Simulation summary

With r²SCAN, we obtain for a (11-20) film of CaPtAl2 (ca. 9 Å thick, in the ordered crystal's own setting) a work function of 3.84 eV.